DFT results

* Ga dangling bond (backed by two As and one O) with Si in place of the Ga near the interface of Al2O3 on cation-terminated In0.5Ga0.5As(001), 0.4 Å beneath interface 1 in In0.5Ga0.5As, upper cation-terminated (001) In0.5Ga0.5As–Al2O3 interface: r²SCAN (remark: one site in one model; the defect moves or rebonds away from this site; not checked against measurements) passivation reaction energy (negative if exothermic) exchanging atoms with Si and α-Ga (Fermi level at mid-gap of In0.5Ga0.5As) 0.72 eV
* Ga dangling bond (backed by three N) with Si in place of the Ga near the interface of Al2O3 on Al0.25Ga0.75N(0001), 0.8 Å into the Al0.25Ga0.75N from its (0001) gallium-face interface with Al2O3 (interface 1): HSE (remark: one site in one model; the defect moves or rebonds away from this site; its depth differs with its charge; a hybrid's energy for a metal is a doubtful reference; not checked against measurements) passivation reaction energy (negative if exothermic) exchanging atoms with Si and α-Ga (Fermi level at mid-gap of Al0.25Ga0.75N) -0.35 eV